compound  symmetry  method  result
Pb2SnS2Se  No. 156  PET-OMat-S (machine-learned potential)  elastic stiffness constant C44 27.17 GPa; ν_H 0.292; longitudinal sound velocity v_l (polycrystalline) 3.170 km s⁻¹; polycrystalline shear wave velocity 1.717 km s⁻¹; Debye characteristic temperature from elastic data 189.3 K
Zr4GeSi  No. 97  PET-OMat-S (machine-learned potential)  elastic stiffness constant C44 101.3 GPa; ν_H 0.214; longitudinal sound velocity v_l (polycrystalline) 6.034 km s⁻¹; polycrystalline shear wave velocity 3.639 km s⁻¹; Debye characteristic temperature from elastic data 442.7 K
Cs2PuBr6  No. 164  PBEsol  elastic stiffness constant C44 2.80 GPa; highest phonon frequency at q = 0 for the cell used in the calculation 186.4 cm-1; maximum local spin moment 4.145 μB; ν_H 0.308; longitudinal sound velocity v_l (polycrystalline) 1.915 km s⁻¹; polycrystalline shear wave velocity 1.009 km s⁻¹
SrInGeH  No. 156  MACE-MPA-0 (machine-learned potential)  elastic stiffness constant C44 30.17 GPa; ν_H 0.252; longitudinal sound velocity v_l (polycrystalline) 3.774 km s⁻¹; polycrystalline shear wave velocity 2.172 km s⁻¹; Debye characteristic temperature from elastic data 257.6 K